Computed values

Within DFT-PBEsol, scandium tantalate (space group #115) is found to have a ΔHf of -3.16 eV/atom.
ZrTi3NbN5 (space group #107) (ε_biax = -3% in the (001) plane) was studied in PET-OMat-S (machine-learned potential), where its E_strained − E_unstrained equals 35.16 meV/atom and its avg. in-plane stress (+ = tension) equals -18.60 GPa.
Within WC, Pb3VO5 (space group #140) (remark: doubtful) is found to have a near-Fermi-level density of states (DOS, window half-width ≈ 0.4 eV) of 0.203 states/eV per atom.
Within PET-OMAD-S (machine-learned potential), GaAlAsBi (space group #25) (uniaxial strain ∥ [001]: -1%) is found to have an E_strained − E_unstrained of 0.375 meV/atom and a uniaxial stress σ (positive in tension) of -0.448 GPa.